Computed values

Formula & Space group & Method & Calculated Eg (with SOC) [eV] & observed \\
\hline
hexagonal UNi2 & P63/mmc & r2SCAN & 0.00 & band gap 0 eV (hexagonal Laves, a metal, no gap) \\